Compound	Symmetry	Functional	Result
CaPu(PO4)2	C2/m	r2SCAN+U	electrons per atom (filled shells, Pu 6d) 1.3; band centre from the valence band top (filled shells, Pu 6d) -4.25 eV; electrons per atom (filled shells, Pu 5f) 4.7; band centre from the valence band top (filled shells, Pu 5f) -1.70 eV; electrons per atom (filled shells, P 3p) 1.0; band centre from the valence band top (filled shells, P 3p) -5.10 eV
tetragonal Ir-Cu-Ga compound Ir₂CuGa₂	P4/mbm	r2SCAN meta-GGA	electrons per atom (filled shells, Ga 4p) 2.2; band centre from the Fermi level (filled shells, Ga 4p) -4.30 eV